Q: What does LDA on r²SCAN+rVV10 geometries give for a polar orthorhombic Hf₀.₅Zr₀.₅O₂(111) thin film (space group Pca2_1) with iridium (111) top and bottom electrodes shorted together (6 cation planes thick, ordered alloy, fcc Ir strained to fit the film, abrupt single-domain model, polarization counted from cubic fluorite, with 1/2 O added for each outermost cation at its top interface, polarized away from the top interface) (remark: not checked against measurements; includes any change in the interface's reconstruction)?
A: The energy change from the stoichiometric interface (relative to O2 at 0 K, uncorrected) is -1.66 eV per O added.

Task: estimate the RPBE on r²SCAN+rVV10 geometries result for a polar orthorhombic Hf₀.₅Zr₀.₅O₂(111) thin film (space group Pca2_1) with platinum (111) top and bottom electrodes shorted together (6 cation planes thick, ordered alloy, fcc Pt strained to fit the film, abrupt single-domain model, polarization counted from cubic fluorite, with 1 O added for each outermost cation at its top interface, polarized away from the top interface) (remark: not checked against measurements; an electrode reconstructed; an energy is sensitive to the k-mesh; an electrode reconstructed in the reference capacitor; includes any change in the interface's reconstruction).
Answer: energy change from the stoichiometric interface (relative to O2 at 0 K, uncorrected) -0.19 eV per O added